Calculated properties

diamond cubic Si [Fd-3m], interstitial Nb, charge +2, spin 3/2, about Td symmetry, nucleus: Si with 4 Si at 2.34 to 2.44 Å and 1 Nb at 2.49 Å, 2.49 Å from the atom with the most spin, mean of 4 alike by HSE06 (remark: sensitive to the k-mesh; the isotropic part lacks core polarization) → smallest-magnitude principal value of the ²⁹Si hyperfine tensor 14.0 MHz, intermediate-magnitude principal value of the ²⁹Si hyperfine tensor 14.0 MHz, largest-magnitude principal component of A(²⁹Si) 14.6 MHz